DFT results

HoMnO3 (space group P63cm) was studied in BLYP, where its ΔE<sub>f</sub> equals -2.83 eV per atom.